amorphous InGaZnO4, O atom (bonded to 2 In and 2 Zn; 3.13 Å from the defect) at an O vacancy holding one H (charge -1; as H on metal; the missing O was bonded to 3 In and 1 Zn; nearest metals Zn at 1.7 Å, In at 2.0 Å, In at 2.3 Å, In at 2.3 Å and Zn at 3.0 Å) / r2SCAN (remark: not checked against measurements; a learned potential made the glass; it may ionize in a larger cell; metals trap two of the electrons, and in HSE06 such forms are almost never as stable as charge +1; without the cell's charged background, about 0.2 eV higher per unit of positive charge; with the core hole its sign may differ) / O 1s binding energy shift in the initial-state approximation, relative to the O mean in the pristine film: -0.09 eV / initial-state ΔBE(O 1s) vs. the same atom without the defect: -0.02 eV